optB88-vdW//rev-vdW-DF2 predicts that the reaction H2* → 2 H* on Ru(0001) precovered with 1.9 dmpd per nm² (1.59 nm² cell, dmpd: 2,4-dimethylpentadienyl) (remark: the same calculation in rev-vdW-DF2 missed its lab check on clean surfaces' barriers) has a transition-state energy relative to the separately adsorbed products of 0.67 eV and an apparent activation energy relative to the gas-phase reactant of -0.17 eV.